Calculated properties

the reaction Ti(CH₃)Cl₃* → Ti(CH₂)Cl₃* + H* on Al-terminated Al₃Ti(110) precovered with 7.1 CH₃ per nm² (1.4 nm² cell) was studied in harmonic transition-state theory on optB88-vdW//rev-vdW-DF2 (remark: the same calculation in rev-vdW-DF2 missed its lab check on clean surfaces' barriers; the layer has a lower arrangement that the search missed; the layer rearranges into a higher form than its reference, and a lower one may exist; the search may have missed a lower arrangement of the layer; the layer is metastable; a lower path may have been missed; may be too fast, as any rise to the separated fragments isn't counted), where its log10 of the reaction probability per collision from the gas (300 °C, if the layer doesn't block it) equals -17.6.
Si₃H₈(ads) → SiH₃SiHSiH₃(ads) + H(ads) over O-precovered (12.3 per nm²) Ru/Si-terminated RuSi(110) of the CsCl type (0.97 nm² cell) was studied in harmonic transition-state theory on r2SCAN+rVV10//rev-vdW-DF2 (remark: the same calculation in rev-vdW-DF2 missed its lab check on clean surfaces' barriers; the layer has a lower arrangement that the search missed; the barrier may be too high, as the path starts above the reactants' lowest state; the surface itself rearranges; counts from the reactant's rearranged layer; the top may be too high, as its layer is in a higher form than the reactant's; the search may have missed a lower arrangement of the layer; may include a further rebuilding of the surface; a lower path, on which other bonds change too, may exist; any barrier to entering the layer is left out), where its log10 of the reaction probability per collision from the gas (300 °C, if the layer doesn't block it) equals -5.9.
Within harmonic transition-state theory on RPBE//rev-vdW-DF2, the reaction Ru(PhEt)(chd)* → Ru(cyclo[C(CH2CH2)CHCHCHCHCH])(chd)* + H* on Ru(10-15) precovered with 5.9 NH per nm² (1.69 nm² cell, PhEt: ethylbenzene, chd: 1,3-cyclohexadiene) (remark: the layer rearranges into a higher form than its reference, and a lower one may exist; the search may have missed a lower arrangement of the layer; may be too fast, as any rise to the separated fragments isn't counted) is found to have a log10 of the reaction probability per collision from the gas (300 °C, if the layer doesn't block it) of -22.0.
the decomposition of surface-bound RhCl(CO)₂ to surface-bound Rh(CO)₂ and Cl on Rh(211) with 7.5 coadsorbed CO per nm² (1.07 nm² cell) was studied in harmonic transition-state theory on rev-vdW-DF2 (remark: this method missed its lab check on clean surfaces' barriers; any barrier to entering the layer is left out; may be too fast, as any rise to the separated fragments isn't counted), where its log10 of the reaction probability per collision from the gas (300 °C, if the layer doesn't block it) equals 0.0.